Computed values

Ba2AuSb (space group Fm-3m), (110) surface, 11.5 Å film by DFT (PBEsol) -> ionization energy 3.07 eV
Pb3Sn2Se5 (space group R-3m), (11-20) surface, 8.5 Å film by MVS -> ionization energy 4.71 eV
Sn2Ge3SeTe4 (space group Imm2, no. 44), (010)-oriented surface, slab thickness = 12.0 Å by DFT-LDA -> ionization energy 4.10 eV
BaCaAsF (space group P4/nmm, no. 129), (100)-oriented surface, slab thickness = 9.4 Å by HSE06 hybrid DFT -> ionization energy 3.27 eV